Calculated properties

- intermetallic Ba2PdGaAl6 [R-3m, #166]: r²SCAN mean interband ε2 from 800 to 2500 nm 28
- intermetallic Y2Pd2Sn [Cmmm, #65]: r²SCAN mean interband ε2 from 800 to 2500 nm 26
- intermetallic MnFe2Pt [I4/mmm, #139]: r²SCAN mean interband ε2 from 800 to 2500 nm 27
- intermetallic Y2Au3Al6 [P-62m, #189]: r²SCAN mean interband ε2 from 800 to 2500 nm 37
- yttrium palladium germanide (Y2PdGe3) [Pmm2, #25]: r²SCAN mean interband ε2 from 800 to 2500 nm 28
- Pd8As2Se [C2/m, #12]: r²SCAN mean interband ε2 from 800 to 2500 nm 40
- tantalum molybdenum selenide (TaMo2Se6) [C2/m, #12]: r²SCAN+rVV10 mean interband ε2 from 800 to 2500 nm 14
- intermetallic TaIrAl2 [P4/mmm, #123]: r²SCAN mean interband ε2 from 800 to 2500 nm 26
- intermetallic NbGaAl [Cmcm, #63]: r²SCAN mean interband ε2 from 800 to 2500 nm 22
- scandium palladium gallium germanide (Sc3PdGa3Ge2) [P-62m, #189]: r²SCAN mean interband ε2 from 800 to 2500 nm 23
- TiSi [Cmcm]: r²SCAN mean interband ε2 from 800 to 2500 nm 39
- intermetallic MgGa [Cmcm, #63]: r²SCAN mean interband ε2 from 800 to 2500 nm 9.1
- yttrium iridium copper carbide (Y2IrCuC) [P4/mmm, #123]: r²SCAN mean interband ε2 from 800 to 2500 nm 23
- intermetallic SrAu9Bi2 [R-3m, #166]: r²SCAN mean interband ε2 from 800 to 2500 nm 41
- calcium scandium copper silicide (CaScCu2Si2) [P-3m1, #164]: r²SCAN mean interband ε2 from 800 to 2500 nm 13
- ScTaFeRu [P4mm]: r²SCAN mean interband ε2 from 800 to 2500 nm 29
- CaCuZnSn2 [I-4m2]: r²SCAN mean interband ε2 from 800 to 2500 nm 16
- intermetallic DyFe4Al8 [I4/mmm, #139]: r²SCAN mean interband ε2 from 800 to 2500 nm 33
- GeTaSe4 [C2/m, #12]: r²SCAN+rVV10 mean interband ε2 from 800 to 2500 nm 14
- intermetallic V4Ru5Pd [P4/mmm, #123]: r²SCAN mean interband ε2 from 800 to 2500 nm 59
- intermetallic FeNi2Rh [I4/mmm, #139]: r²SCAN mean interband ε2 from 800 to 2500 nm 42
- tantalum nickel germanide (Ta2NiGe) [P-1, #2]: r²SCAN mean interband ε2 from 800 to 2500 nm 38
- intermetallic Zr3Ni2RuGa3 [P-62m, #189]: r²SCAN mean interband ε2 from 800 to 2500 nm 27
- intermetallic RhCu8 [I4/mmm, #139]: r²SCAN mean interband ε2 from 800 to 2500 nm 35
- Sr2Rh6P5 [I4/mmm]: r²SCAN mean interband ε2 from 800 to 2500 nm 25
- intermetallic Pd6Pt2Bi [C2/m, #12]: r²SCAN mean interband ε2 from 800 to 2500 nm 59
- barium nickel copper phosphide (BaNiCuP2) [I-4m2, #119]: r²SCAN mean interband ε2 from 800 to 2500 nm 18
- intermetallic Ca4MgZnGa2 [R-3m, #166]: r²SCAN mean interband ε2 from 800 to 2500 nm 32
- intermetallic SrNbIr2Al [I-4m2, #119]: r²SCAN mean interband ε2 from 800 to 2500 nm 29
- ruthenium iridium silicide (RuIrSi2) [Cm, #8]: r²SCAN mean interband ε2 from 800 to 2500 nm 13
- yttrium scandium phosphide (YScP) [I4/mmm, #139]: r²SCAN mean interband ε2 from 800 to 2500 nm 16
- Hf3GeAs2 [Immm]: r²SCAN mean interband ε2 from 800 to 2500 nm 9.3